DFT results

Hg6S2Se3Te [#156] by PET-OMat-S (machine-learned potential) → E_form -0.15 eV atom⁻¹
Ag2MgSiTe4 [#121] by r2SCAN → E_form -0.33 eV atom⁻¹
BePbZn2S4 [I-42m] by PBEsol → E_form -0.69 eV atom⁻¹
MgRhNiIn [#216] by HSE06 → E_form -0.50 eV atom⁻¹
K5H4I [#71] by LAK (remark: doubtful: it includes the strain energy of another functional's geometry) → E_form -0.55 eV atom⁻¹
Ta2NbSe6H3 [#8] by rVV10 → E_form -0.69 eV atom⁻¹
CsAgCdTe2 [#119] by PBEsol → E_form -0.58 eV atom⁻¹
MgHfCu4 [F-43m] by RPA@r²SCAN → E_form -0.11 eV atom⁻¹
MnZnCo2Se4 [#111] by PBEsol (remark: doubtful) → E_form -0.29 eV atom⁻¹
Hg8S3Se5 [#160] by HSE06 → E_form -0.28 eV atom⁻¹
Lu4HfZrN6 [#12] by optB88-vdW (remark: doubtful: it includes the strain energy of another functional's geometry) → E_form -2.15 eV atom⁻¹
LaCuSb [#194] by r2SCAN → E_form -0.90 eV atom⁻¹
AgSbS [Pmn21] by PBEsol → E_form -0.06 eV atom⁻¹
ilmenite CdSnO3 [R-3] by r²SCAN+D3(BJ)-ATM → E_form -1.68 eV atom⁻¹
TiCuGaAl [#47] by LDA → E_form -0.43 eV atom⁻¹
Cd5Hg3S8 [P3m1] by PET-OMat-S (machine-learned potential) → E_form -0.45 eV atom⁻¹
HgZn5S6 [#156] by r2SCAN → E_form -0.85 eV atom⁻¹
ZrSn2Te6 [#148] by rVV10 (remark: doubtful: it relaxed to a cell whose proportions differ from the given one's by over 8%) → E_form -0.30 eV atom⁻¹
Ta4Se3S5 [#156] by HSE06+D3(BJ) → E_form -1.12 eV atom⁻¹
MgAl4As4Se [#160] by r2SCAN → E_form -0.77 eV atom⁻¹
Cd2Zn2S3Se [R3m] by HSE06 → E_form -0.83 eV atom⁻¹
CaSc2Se4 [#97] by LDA → E_form -1.53 eV atom⁻¹
Pt2CuAl6 [P-3m1] by r²SCAN+SOC → E_form -0.71 eV atom⁻¹
Sr2Al3 [#43] by optB86b-vdW → E_form -0.25 eV atom⁻¹